Computed values

With LDA, we obtain for a neutral vacant Cd site in thiogallate-type Al2CdS4 (35-atom cell, chemical potentials of the pure elements) (remark: doubtful: it includes the strain energy of another functional's geometry) a formation energy of 4.2 eV. With PET-OMat-S (machine-learned potential), we obtain for a neutral Pt vacancy (site 3 of 4) in Hf2Pt9Pd [P4/mmm] (24-atom cell, from the pure elements) a formation energy of 1.9 eV. With vdW-DF-cx, we obtain for a neutral vacant O site (site 2 of 9) in Zr4YO9 [P1] (28-atom cell, chemical potentials of the pure elements) (remark: doubtful: it includes the strain energy of another functional's geometry) a formation energy of 5.9 eV. With OFR2, we obtain for a neutral Mg antisite on the Rh site (8-fold site) in BiRh6Mg5 [C2/m] (36-atom cell, chemical potentials of the pure elements) (remark: doubtful: it includes the strain energy of another functional's geometry) a formation energy of 0.4 eV.